| Compound | Symmetry | Theory | Remark | Formation energy from the elements [eV per atom] |
|---|---|---|---|---|
| Sc8AlInN10 | R-3m | PET-OMAD-S (machine-learned potential) | - | -1.77 |
| Ba₂ScNbO₆ (barium scandium niobium oxide) | P4/mmm | r2SCAN meta-GGA | doubtful: it includes the strain energy of another functional's geometry | -3.38 |
| Mg6Zn2AlN | P4/mmm | GGA-PBE | - | 0.20 |
| Hf₄CrN₅ (hafnium chromium nitride) | I4/m | SevenNet-l3i5 (machine-learned potential) | - | -1.47 |